DFT-PBEsol predicts that Fe3Pd2Ni (C2/m, No. 12) (9 GPa) has an average volume per atom of 12.0 Å³ per atom.
N12 gives Sc5NbRu8In2 (P2/m) a ΔH_f of -0.42 eV/atom.
hybrid DFT (HSE06) predicts that SrCoCuZn (R3m, No. 160) has a N(E) within ~0.2 eV of E_F of 0.460 states/eV per atom, a spin polarization ratio near the Fermi energy of -20.92 % and a max. atomic spin moment m_s of 1.980 μ_B.
rev-vdW-DF2 gives GaBiC (R-3m, No. 166) an average volume per atom of 18.2 Å³ per atom.